Simulation summary

[r2SCAN+U with independent particles and r2SCAN+U's gap, where absorption reaches 1 per μm] Ti2V4O9 in #165, gap: own, wavelength: 1200, thickness: 50: photon energy at which the absorption coefficient reaches 1 μm⁻¹ = 0.99 eV
[r2SCAN with independent particles and HSE06's gap, where absorption reaches 1 per μm] Li2SnSe3 in Cc: photon energy at which the absorption coefficient reaches 1 μm⁻¹ = 2.24 eV
[r2SCAN with independent particles and HSE06's gap, where absorption reaches 1 per μm] CaBiTaO5 in P21, gap: HSE06, wavelength: 589, thickness: 500 (remark: by direct transitions alone, 0.11 eV above the indirect gap): photon energy at which the absorption coefficient reaches 1 μm⁻¹ = 4.57 eV